Crystal & Symmetry & Case & Theory & Remark & Formation energy E_f [eV] \\
\hline
Pb8S3Se3Te2 & Pm, no. 6 & neutral F interstitial, 32-atom cell, from the pure elements & r²SCAN+rVV10 & - & -2.21 \\
Ba8Sb5Te & I-4 & neutral Te-on-Sb antisite (site 1 of 2), 28-atom cell, from the pure elements & r²SCAN+SOC & doubtful: it includes the strain energy of another functional's geometry & -2.02 \\